In the lab, GeO2 (P41212) shows a = 4.99, c = 7.06 Å (α-cristobalite type). In the lab, GeO2 (phase not stated) shows a density of 4.25 g/cm³. Calculations on alpha-cristobalite germania with GGA-PBEsol yield a crystallographic density Dx of 3.899 g/cm3, a ⟨dNN⟩ of 1.753 Å, a unit-cell edge length a of 4.981 Å and an average distance from the Ge site to its 4 nearest neighbors of 1.754 Å.